Compound	Symmetry	Theory	Lowest optical phonon at the zone centre (negative if imaginary) [cm⁻¹]	Mean electronic relative permittivity	Long-wavelength refractive index (mean over directions)
Cd2Zn2S3Se	Pm	r²SCAN	45.52	5.653	2.378